With DFT (r2SCAN), we obtain for Cd₃SSeTe in No. 44 a density of states within about 0.2 eV of the Fermi level of 0.110 states/eV per atom.